{"compound": "ZnCoFe4O8", "space_group": "F-43m", "method": "r2SCAN+U", "electron effective mass [m₀]": 1.50}
{"compound": "CaMnN3", "space_group": "Cmcm", "method": "r²SCAN", "first-neighbor distance r(N–N) [Å]": 1.25, "shortest Mn–N distance [Å]": 1.76, "shortest Ca–N distance [Å]": 2.46}
{"compound": "Zr6AlSn", "space_group": "P-6m2", "method": "r²SCAN", "real permittivity ε′ at 633 nm": 0.43, "imaginary relative permittivity (2nk) at 633 nm": 23}
{"compound": "Rh5Zn4Al", "space_group": "P4/mmm", "method": "r²SCAN", "ε_2^inter(0.5 eV)": 38, "ε_2^inter(0.75 eV)": 18, "ε_2^inter(1 eV)": 14, "ε_2^inter(1.25 eV)": 12, "ε_2^inter(1.5 eV)": 11, "ε_2^inter(2 eV)": 13}